Task: estimate the PBEsol result for a neutral As-on-Al antisite (AsAl) in In2AlAs3 in I-4m2 (30-atom supercell, elemental reference states) (remark: doubtful).
Answer: defect formation enthalpy ΔH_f 1.9 eV

Task: estimate the LDA result for Zn substituting for Pt in Pt in Fm-3m (1 in 27) (remark: doubtful: it includes the strain energy of another functional's geometry).
Answer: ΔE_sub -1.4 eV